First-principles data

[r2SCAN+D3(BJ)] Ti2Sn3SSe9 [Cm, No. 8], free-standing 2D crystal, 2-layer: work function = 6.04 eV
[HSE06] Y2RhSn [P2_1/m, No. 11], (010) face, slab thickness = 5.8 Å: work function = 3.28 eV
[r2SCAN] GaAlP2 [R-3m, No. 166], (0001) face, slab thickness = 12.9 Å: work function = 4.51 eV
[HSE06] Ca6AuAg [I4/mmm], (100) surface, 5.2 Å film: work function = 2.67 eV
[r2SCAN] MgCu4P2, thin (001)-oriented layer, thickness ≈ 9 Å, indices referred to the ordered cell: work function = 4.90 eV
[r2SCAN] HfTiSi4 [F222, No. 22], (110) face, slab thickness = 6.3 Å: work function = 4.00 eV
[HSE06] Sc3Se, thin (001)-oriented layer, approx. thickness 8 Å, Al instead of the outermost Sc: work function = 3.93 eV
[AM05] Y2BiTe [R-3m, No. 166], (11-20) face, slab thickness = 6.6 Å: work function = 3.15 eV
[r2SCAN+D3(BJ)-ATM] Ir2B3 [P6_3/mmc, No. 194], (10-10) face, slab thickness = 5.4 Å (remark: doubtful): work function = 5.22 eV
[EV93] YScRhPt [P4mm, No. 99], (110) face, slab thickness = 4.7 Å: work function = 2.85 eV
[r2SCAN+rVV10] Cr3Ru [P4/mmm], (110) surface, 6.0 Å film (remark: doubtful: the run may have ended in a false, metastable or unconverged electronic or spin state): work function = 4.54 eV
[PBEsol] Ti3In2, thin (10-11)-oriented layer, approximately 8 Å thick, {411} in cubic notation, with cadmium replacing the outermost indium: work function = 4.12 eV
[PBEsol] Pt2Au2Cu3 [P-1], (001) surface, 12.3 Å film: work function = 5.25 eV
[r2SCAN] NiSe2 [I4_1/amd, No. 141], (001) face, slab thickness = 9.7 Å: work function = 4.98 eV
[HSE06] CaMgAuIn, thin (110)-oriented layer, about 12 Å thick, orientation given in the ordered crystal's axes, with zinc in place of the outermost indium: work function = 3.72 eV
[r2SCAN] HfAuAl [P-6m2, No. 187], (11-20) face, slab thickness = 4.4 Å: work function = 4.56 eV
[r2SCAN+SOC] Au3Cu2Zn3 [P-62m], (10-10) surface, 18.1 Å film (remark: doubtful: the k-mesh, or the interpolation on it, may be too coarse): work function = 4.50 eV
[HSEsol] TiMo6 [Fmmm], (100) surface, 7.8 Å film: work function = 3.88 eV
[PBEsol] V2MoSi [Ama2, No. 40], (110) face, slab thickness = 3.8 Å: work function = 4.17 eV
[r2SCAN] Cu2Al [Cmcm, No. 63], (001) face, slab thickness = 10.6 Å: work function = 4.78 eV
[r2SCAN+rVV10] SrFeRhAs2 [I-4m2], (100) surface, 7.9 Å film: work function = 3.87 eV
[LDA] Zr2PtPdGa2 [P-6m2, No. 187], (11-20) face, slab thickness = 11.2 Å: work function = 4.79 eV
[r2SCAN] HfTaSi2C4 [P3m1, No. 156], (11-20) face, slab thickness = 4.9 Å: work function = 3.82 eV
[PBEsol] CeSi2 [I4_1/amd, No. 141], (110) face, slab thickness = 8.6 Å: work function = 3.68 eV